We ran r²SCAN+rVV10 on a short-circuited Ru(0001)/ZrO2(111)/Ru(0001) capacitor with a polar Pca2_1 film (6 cation planes thick, hcp Ru strained to fit the film, abrupt single-domain model, polarization counted from cubic fluorite, with 1/2 O removed and 1/2 F added for each outermost cation at its top interface, polarized away from the top interface, at the interface that the polarization points away from) (remark: not checked against measurements) and found that its greatest out-of-plane protrusion of the film's O atoms past its interfacial cation layer is 0.83 Å.